DFT results

PET-OMAD-S (machine-learned potential) predicts that Ga₃AlIn₈P₁₂ (P1, no. 1) has a v_L (polycrystal) of 5.030 km/s, a speed of sound (shear waves, polycrystal) of 2.722 km/s and a Θ_D (elastic) of 315.5 K.
Experiment gives SnO2 (P42/mnm) a Debye temperature of 570 K. Experiment gives SnO2 (cassiterite, P42/mnm) a longitudinal speed of sound of 6.95 km/s. Experiment gives SnO2 (rutile, P42/mnm) a transverse speed of sound of 3.84 km/s. PET-OMAD-S (machine-learned potential) gives pyrite-type SnO2 (Pa-3) a v_L (polycrystal) of 6.711 km/s, a speed of sound (shear waves, polycrystal) of 3.674 km/s and a Θ_D (elastic) of 546.4 K.
SevenNet-l3i5 (machine-learned potential) gives Al₅GaSb₃As₃ (Pm, no. 6) a v_L (polycrystal) of 4.660 km/s, a speed of sound (shear waves, polycrystal) of 2.387 km/s and a Θ_D (elastic) of 264.9 K.
As measured, Mg2SnO4 (Fd-3m) has a longitudinal speed of sound of 6.83 km/s (spinel, polycrystal) and a transverse speed of sound of 3.91 km/s (spinel, polycrystal). r2SCAN+D3(BJ)-ATM gives normal spinel Mg2SnO4 (Fd-3m) a v_L (polycrystal) of 7.255 km/s, a speed of sound (shear waves, polycrystal) of 3.855 km/s and a Θ_D (elastic) of 573.7 K.